First-principles data

a-Ge$_7$Sb$_{23}$Se$_{20}$S$_{50}$ (at.%)
functional: r2SCAN+rVV10
remark: a learned potential made the glass; this method failed its lab check; its conductivities tend to be low
Allen-Feldman thermal conductivity (600 K): 0.156 W/(m K)

a-ZrO$_2$–Al$_2$O$_3$–Ta$_2$O$_5$ (54 mol% ZrO$_2$, 24.8 mol% Al$_2$O$_3$, 21.2 mol% Ta$_2$O$_5$)
functional: r2SCAN+rVV10
remark: a learned potential made the glass; this method failed its lab check; its conductivities tend to be low
Allen-Feldman thermal conductivity (100 K): 0.401 W/(m K)
Allen-Feldman thermal conductivity (150 K): 0.579 W/(m K)
Allen-Feldman thermal conductivity (200 K): 0.715 W/(m K)
Allen-Feldman thermal conductivity (250 K): 0.815 W/(m K)
Allen-Feldman thermal conductivity (400 K): 0.983 W/(m K)
Allen-Feldman thermal conductivity (500 K): 1.04 W/(m K)

a-Si$_{16}$Sb$_{12}$Te$_{49}$S$_{23}$ (at.%)
functional: r2SCAN+rVV10
remark: a learned potential made the glass; this method failed its lab check; its conductivities tend to be low
Allen-Feldman thermal conductivity (600 K): 0.119 W/(m K)

a-Si$_{0.61}$Y$_{0.39}$O$_{1.38}$N$_{0.28}$
functional: r2SCAN+rVV10
remark: a learned potential made the glass; this method failed its lab check; its conductivities tend to be low
Allen-Feldman thermal conductivity (100 K): 0.394 W/(m K)
Allen-Feldman thermal conductivity (150 K): 0.541 W/(m K)
Allen-Feldman thermal conductivity (200 K): 0.643 W/(m K)
Allen-Feldman thermal conductivity (250 K): 0.716 W/(m K)
Allen-Feldman thermal conductivity (400 K): 0.844 W/(m K)
Allen-Feldman thermal conductivity (500 K): 0.889 W/(m K)

a-Ge$_{25}$Sb$_{20}$Se$_{55}$ (at.%)
functional: r2SCAN+rVV10
remark: a learned potential made the glass; this method failed its lab check; its conductivities tend to be low
Allen-Feldman thermal conductivity (100 K): 0.142 W/(m K)
Allen-Feldman thermal conductivity (150 K): 0.150 W/(m K)
Allen-Feldman thermal conductivity (200 K): 0.154 W/(m K)
Allen-Feldman thermal conductivity (250 K): 0.155 W/(m K)
Allen-Feldman thermal conductivity (400 K): 0.157 W/(m K)
Allen-Feldman thermal conductivity (500 K): 0.158 W/(m K)

a-Hf$_{0.78}$Y$_{0.22}$O$_{0.81}$N$_{0.72}$
functional: r2SCAN+rVV10
remark: a learned potential made the glass; this method failed its lab check; its conductivities tend to be low
Allen-Feldman thermal conductivity (600 K): 0.911 W/(m K)

amorphous Lu50Ta50 oxide
functional: r2SCAN+rVV10
remark: a learned potential made the glass; this method failed its lab check; its conductivities tend to be low
Allen-Feldman thermal conductivity (100 K): 0.354 W/(m K)
Allen-Feldman thermal conductivity (150 K): 0.469 W/(m K)
Allen-Feldman thermal conductivity (200 K): 0.555 W/(m K)
Allen-Feldman thermal conductivity (250 K): 0.620 W/(m K)
Allen-Feldman thermal conductivity (400 K): 0.727 W/(m K)
Allen-Feldman thermal conductivity (500 K): 0.760 W/(m K)

a-Si$_{13}$Se$_{87}$ (at.%)
functional: r2SCAN+rVV10
remark: a learned potential made the glass; this method failed its lab check; its conductivities tend to be low
Allen-Feldman thermal conductivity (600 K): 0.127 W/(m K)

a-ZnO–TeO$_2$ (19 mol% ZnO, 81 mol% TeO$_2$)
functional: r2SCAN+rVV10
remark: a learned potential made the glass; this method failed its lab check; its conductivities tend to be low
Allen-Feldman thermal conductivity (600 K): 0.581 W/(m K)

a-GeO$_2$–SiO$_2$ (87 mol% GeO$_2$, 13 mol% SiO$_2$)
functional: r2SCAN+rVV10
remark: a learned potential made the glass; this method failed its lab check; its conductivities tend to be low
Allen-Feldman thermal conductivity (600 K): 0.633 W/(m K)

a-As$_{28}$Se$_{21}$S$_{51}$ (at.%)
functional: r2SCAN+rVV10
remark: a learned potential made the glass; this method failed its lab check; its conductivities tend to be low
Allen-Feldman thermal conductivity (100 K): 0.132 W/(m K)
Allen-Feldman thermal conductivity (150 K): 0.141 W/(m K)
Allen-Feldman thermal conductivity (200 K): 0.145 W/(m K)
Allen-Feldman thermal conductivity (250 K): 0.147 W/(m K)
Allen-Feldman thermal conductivity (400 K): 0.150 W/(m K)
Allen-Feldman thermal conductivity (500 K): 0.151 W/(m K)

amorphous Ti51Pb40Nb9 oxide
functional: r2SCAN+rVV10
remark: a learned potential made the glass; this method failed its lab check; its conductivities tend to be low
Allen-Feldman thermal conductivity (100 K): 0.324 W/(m K)
Allen-Feldman thermal conductivity (150 K): 0.453 W/(m K)
Allen-Feldman thermal conductivity (200 K): 0.545 W/(m K)
Allen-Feldman thermal conductivity (250 K): 0.611 W/(m K)
Allen-Feldman thermal conductivity (400 K): 0.718 W/(m K)
Allen-Feldman thermal conductivity (500 K): 0.751 W/(m K)

amorphous Hf76La19Si5 oxide
functional: r2SCAN+rVV10
remark: a learned potential made the glass; this method failed its lab check; its conductivities tend to be low
Allen-Feldman thermal conductivity (100 K): 0.412 W/(m K)
Allen-Feldman thermal conductivity (150 K): 0.561 W/(m K)
Allen-Feldman thermal conductivity (200 K): 0.671 W/(m K)
Allen-Feldman thermal conductivity (250 K): 0.750 W/(m K)
Allen-Feldman thermal conductivity (400 K): 0.875 W/(m K)
Allen-Feldman thermal conductivity (500 K): 0.913 W/(m K)

a-TiO$_2$–WO$_3$–SiO$_2$–Nb$_2$O$_5$ (54.3 mol% TiO$_2$, 23.4 mol% WO$_3$, 16 mol% SiO$_2$, 6.4 mol% Nb$_2$O$_5$)
functional: r2SCAN+rVV10
remark: a learned potential made the glass; this method failed its lab check; its conductivities tend to be low
Allen-Feldman thermal conductivity (100 K): 0.401 W/(m K)
Allen-Feldman thermal conductivity (150 K): 0.560 W/(m K)
Allen-Feldman thermal conductivity (200 K): 0.674 W/(m K)
Allen-Feldman thermal conductivity (250 K): 0.757 W/(m K)
Allen-Feldman thermal conductivity (400 K): 0.903 W/(m K)
Allen-Feldman thermal conductivity (500 K): 0.953 W/(m K)

amorphous Ge44Se28Te28
functional: r2SCAN+rVV10
remark: a learned potential made the glass; this method failed its lab check; its conductivities tend to be low
Allen-Feldman thermal conductivity (600 K): 0.174 W/(m K)

amorphous Si57Ba33Al10 oxynitride with 16% N
functional: r2SCAN+rVV10
remark: a learned potential made the glass; this method failed its lab check; its conductivities tend to be low
Allen-Feldman thermal conductivity (600 K): 0.668 W/(m K)

a-ZnO–Ga$_2$O$_3$–SnO$_2$ (49.4 mol% ZnO, 17.6 mol% Ga$_2$O$_3$, 32.9 mol% SnO$_2$)
functional: r2SCAN+rVV10
remark: a learned potential made the glass; this method failed its lab check; its conductivities tend to be low
Allen-Feldman thermal conductivity (100 K): 0.445 W/(m K)
Allen-Feldman thermal conductivity (150 K): 0.586 W/(m K)
Allen-Feldman thermal conductivity (200 K): 0.681 W/(m K)
Allen-Feldman thermal conductivity (250 K): 0.747 W/(m K)
Allen-Feldman thermal conductivity (400 K): 0.848 W/(m K)
Allen-Feldman thermal conductivity (500 K): 0.879 W/(m K)

a-Al$_2$O$_3$–ZrO$_2$–TiO$_2$ (43.9 mol% Al$_2$O$_3$, 36 mol% ZrO$_2$, 20.1 mol% TiO$_2$)
functional: r2SCAN+rVV10
remark: a learned potential made the glass; this method failed its lab check; its conductivities tend to be low
Allen-Feldman thermal conductivity (100 K): 0.487 W/(m K)
Allen-Feldman thermal conductivity (150 K): 0.744 W/(m K)
Allen-Feldman thermal conductivity (200 K): 0.942 W/(m K)
Allen-Feldman thermal conductivity (250 K): 1.09 W/(m K)
Allen-Feldman thermal conductivity (400 K): 1.33 W/(m K)
Allen-Feldman thermal conductivity (500 K): 1.41 W/(m K)

a-Ta$_2$O$_5$–TiO$_2$–PbO (33.3 mol% Ta$_2$O$_5$, 40 mol% TiO$_2$, 26.7 mol% PbO)
functional: r2SCAN+rVV10
remark: a learned potential made the glass; this method failed its lab check; its conductivities tend to be low
Allen-Feldman thermal conductivity (600 K): 0.804 W/(m K)

a-C$_{63}$H$_{18}$N$_6$Si$_{13}$ (2.643 g/cm3)
functional: r2SCAN+rVV10
remark: a learned potential made the glass; the glass is under strong stress; this method failed its lab check; its conductivities tend to be low
Allen-Feldman thermal conductivity (100 K): 0.430 W/(m K)
Allen-Feldman thermal conductivity (150 K): 0.726 W/(m K)
Allen-Feldman thermal conductivity (200 K): 0.979 W/(m K)
Allen-Feldman thermal conductivity (250 K): 1.19 W/(m K)
Allen-Feldman thermal conductivity (400 K): 1.59 W/(m K)
Allen-Feldman thermal conductivity (500 K): 1.74 W/(m K)

a-Al$_2$O$_3$–Y$_2$O$_3$–SiO$_2$ (47 mol% Al$_2$O$_3$, 27 mol% Y$_2$O$_3$, 26.1 mol% SiO$_2$)
functional: r2SCAN+rVV10
remark: a learned potential made the glass; this method failed its lab check; its conductivities tend to be low
Allen-Feldman thermal conductivity (100 K): 0.454 W/(m K)
Allen-Feldman thermal conductivity (150 K): 0.656 W/(m K)
Allen-Feldman thermal conductivity (200 K): 0.803 W/(m K)
Allen-Feldman thermal conductivity (250 K): 0.908 W/(m K)
Allen-Feldman thermal conductivity (400 K): 1.08 W/(m K)
Allen-Feldman thermal conductivity (500 K): 1.14 W/(m K)

amorphous Hf oxynitride with 43% N
functional: r2SCAN+rVV10
remark: a learned potential made the glass; this method failed its lab check; its conductivities tend to be low
Allen-Feldman thermal conductivity (100 K): 0.414 W/(m K)
Allen-Feldman thermal conductivity (150 K): 0.559 W/(m K)
Allen-Feldman thermal conductivity (200 K): 0.673 W/(m K)
Allen-Feldman thermal conductivity (250 K): 0.758 W/(m K)
Allen-Feldman thermal conductivity (400 K): 0.899 W/(m K)
Allen-Feldman thermal conductivity (500 K): 0.943 W/(m K)

amorphous In83Si17 oxide
functional: r2SCAN+rVV10
remark: a learned potential made the glass; this method failed its lab check; its conductivities tend to be low
Allen-Feldman thermal conductivity (100 K): 0.414 W/(m K)
Allen-Feldman thermal conductivity (150 K): 0.535 W/(m K)
Allen-Feldman thermal conductivity (200 K): 0.615 W/(m K)
Allen-Feldman thermal conductivity (250 K): 0.670 W/(m K)
Allen-Feldman thermal conductivity (400 K): 0.752 W/(m K)
Allen-Feldman thermal conductivity (500 K): 0.777 W/(m K)

a-Ta$_2$O$_5$–HfO$_2$–TiO$_2$–GeO$_2$ (18.3 mol% Ta$_2$O$_5$, 33.1 mol% HfO$_2$, 24.9 mol% TiO$_2$, 23.7 mol% GeO$_2$)
functional: r2SCAN+rVV10
remark: a learned potential made the glass; this method failed its lab check; its conductivities tend to be low
Allen-Feldman thermal conductivity (100 K): 0.352 W/(m K)
Allen-Feldman thermal conductivity (150 K): 0.479 W/(m K)
Allen-Feldman thermal conductivity (200 K): 0.574 W/(m K)
Allen-Feldman thermal conductivity (250 K): 0.646 W/(m K)
Allen-Feldman thermal conductivity (400 K): 0.771 W/(m K)
Allen-Feldman thermal conductivity (500 K): 0.813 W/(m K)

amorphous In70Ga30 oxide
functional: r2SCAN+rVV10
remark: a learned potential made the glass; this method failed its lab check; its conductivities tend to be low
Allen-Feldman thermal conductivity (600 K): 0.872 W/(m K)

a-Si$_{0.62}$Al$_{0.38}$O$_{0.85}$N$_{0.64}$
functional: r2SCAN+rVV10
remark: a learned potential made the glass; this method failed its lab check; its conductivities tend to be low
Allen-Feldman thermal conductivity (600 K): 1.59 W/(m K)

a-Si$_{0.85}$Al$_{0.15}$O$_{0.77}$N$_{0.77}$
functional: r2SCAN+rVV10
remark: a learned potential made the glass; this method failed its lab check; its conductivities tend to be low
Allen-Feldman thermal conductivity (600 K): 1.50 W/(m K)

a-Si$_{0.95}$Al$_{0.05}$O$_{0.07}$N$_{1.27}$
functional: r2SCAN+rVV10
remark: a learned potential made the glass; this method failed its lab check; its conductivities tend to be low
Allen-Feldman thermal conductivity (600 K): 1.88 W/(m K)

a-Sb$_{23}$Se$_{77}$ (at.%)
functional: r2SCAN+rVV10
remark: a learned potential made the glass; this method failed its lab check; its conductivities tend to be low
Allen-Feldman thermal conductivity (100 K): 0.137 W/(m K)
Allen-Feldman thermal conductivity (150 K): 0.144 W/(m K)
Allen-Feldman thermal conductivity (200 K): 0.147 W/(m K)
Allen-Feldman thermal conductivity (250 K): 0.148 W/(m K)
Allen-Feldman thermal conductivity (400 K): 0.150 W/(m K)
Allen-Feldman thermal conductivity (500 K): 0.150 W/(m K)

a-Al$_2$O$_3$–MgO–La$_2$O$_3$ (63 mol% Al$_2$O$_3$, 31.9 mol% MgO, 5 mol% La$_2$O$_3$)
functional: r2SCAN+rVV10
remark: a learned potential made the glass; this method failed its lab check; its conductivities tend to be low
Allen-Feldman thermal conductivity (600 K): 1.65 W/(m K)

a-La$_2$O$_3$–Ta$_2$O$_5$–SiO$_2$–HfO$_2$ (33.6 mol% La$_2$O$_3$, 19.1 mol% Ta$_2$O$_5$, 32.1 mol% SiO$_2$, 15.3 mol% HfO$_2$)
functional: r2SCAN+rVV10
remark: a learned potential made the glass; this method failed its lab check; its conductivities tend to be low
Allen-Feldman thermal conductivity (600 K): 0.708 W/(m K)

amorphous Zr50Al28Hf16Nb6 oxide
functional: r2SCAN+rVV10
remark: a learned potential made the glass; this method failed its lab check; its conductivities tend to be low
Allen-Feldman thermal conductivity (100 K): 0.460 W/(m K)
Allen-Feldman thermal conductivity (150 K): 0.671 W/(m K)
Allen-Feldman thermal conductivity (200 K): 0.829 W/(m K)
Allen-Feldman thermal conductivity (250 K): 0.944 W/(m K)
Allen-Feldman thermal conductivity (400 K): 1.13 W/(m K)
Allen-Feldman thermal conductivity (500 K): 1.19 W/(m K)